Simulation summary

When the reaction Ir(acac)(CO)* → Ir(acac)* + CO* on Si-terminated IrSi(011) (axes b < a < c) (acac: acetylacetonate) is calculated with rev-vdW-DF2, the transition-state Ir–C bond length for the bond being broken is 3.33 angstrom, the net charge on the adsorbate at the saddle point (Bader partitioning) is -2.21 e and the ZPE(TS) − ZPE(reactant state) is -0.06 eV.